Computed values

Within r²SCAN+rVV10, Pd_1 on Ir(111) is found to have a closest Ir separation at the energetically most favourable adsorption site of 2.60 angstrom, a perpendicular height over the clean surface's highest atom, in the most favorable site of 2.07 angstrom, a net Bader charge at the lowest-energy adsorption site of 0.06 e, an unsigned Hirshfeld spin moment of the adatom in its ground-state adsorption site of 0.00 μ_B and a hcp-site energy referenced to the fcc site of 0.056 eV.